Simulation summary

monoclinic MnCa2AsO6 (P21/m) / r2SCAN+U / ΔE_hull 95 meV/atom / ρ 4.71 g cm⁻³
triclinic Mn8VNb3 (P1) / DFT-r2SCAN / per-atom electron population of the occupied Nb(4d) states 4.5 / EF-referenced center of mass of the occupied Nb 4d partial DOS -1.95 eV / per-atom electron population of the occupied V(3d) states 3.8 / EF-referenced center of mass of the occupied V 3d partial DOS -1.42 eV / per-atom electron population of the occupied Mn(3d) states 5.7 / EF-referenced center of mass of the occupied Mn 3d partial DOS -2.87 eV